| Compound | Symmetry | Case | Theory | Formation energy per atom [eV/atom] | lab value |
|---|---|---|---|---|---|
| orthorhombic Cu16Sr7RaSi8Se32 | I222, No. 23 | - | r2SCANh | -0.9 | - |
| tetragonal Cd2TeS | I-42d, No. 122 | - | r2SCAN+rVV10 | -0.6 | - |
| tetragonal GaKTe2 | I-42d, No. 122 | - | hybrid DFT (HSE06) | -0.8 | - |
| CaAg4Al | Cmmm | - | DFT (r2SCAN) | -0.2 | - |
| tetragonal HgTi | P4/mmm, No. 123 | - | DFT (r2SCAN) | -0.1 | - |
| monoclinic AgTbBaS3 | C2/m, No. 12 | - | DFT (r2SCAN) | -1.9 | - |
| Zr3BiO | Cmcm | - | DFT (r2SCAN) | -1.3 | - |
| orthorhombic Ca2PO3N | Pnma, No. 62 | - | DFT (r2SCAN) | -2.7 | - |
| tetragonal AlCo2Fe2 | I4/mmm, No. 139 | - | DFT (r2SCAN) | -0.3 | - |
| K2Hg3Ge2S8 | Aea2 | - | DFT (r2SCAN) | -0.7 | - |
| orthorhombic Pd2W | Immm, No. 71 | - | DFT (r2SCAN) | 0.0 | - |
| monoclinic Sc3BiS6 | P21/m, No. 11 | - | r2SCAN+D4 | -1.7 | - |
| Na2GeTeO6 | R3 | - | DFT (r2SCAN) | -1.7 | - |
| α-PbO | P4/nmm, No. 129 | - | r2SCAN+rVV10 | -1.3 | formation enthalpy -217.3 kJ/mol (litharge, 298 K) |
| rhombohedral Cd4LiTeSe3 | R3m, No. 160 | without spin polarization | r2SCAN+rVV10 | -0.6 | - |
| tetragonal TaHf4N4 | I4/m, No. 87 | - | DFT (PBEsol) | -1.6 | - |